Calculations on the reaction Zn(C2H5)2(g) → ZnC2H5* + C2H5* (dissociative adsorption; ZnC2H5 goes to the P atom and C2H5 to the Ga atom) at two bonded surface atoms (bare Ga and bare P) on adsorbate-free GaP(110) (1.25 nm² surface cell) with r²SCAN+rVV10 yield a length of the new Zn-P bond in the product of 2.26 Å and a length of the new C-Ga bond in the product of 1.99 Å.